formula  case  method  spontaneous polarization (half the charge switched along c) [μC/cm²]  mean travel of the anions relative to the cations [Å]  effective charge of an anion over its travel [e]
wurtzite AlN with Gd on 33.3% of the cation sites  (0001) film at 0% biaxial strain, one quasi-random Al32Gd16N48 cell, uniform polarization reversal through the layered hexagonal structure  r2SCAN+rVV10  108.4  1.157  -2.98